Calculated properties

compound & space group & case & functional & volume [Å³/atom] \\
\hline
Hf2Ta3V2C7 & R3m & -1.2% biaxial strain in the (0001) plane & MACE-MPA-0 (machine-learned potential) & 11 \\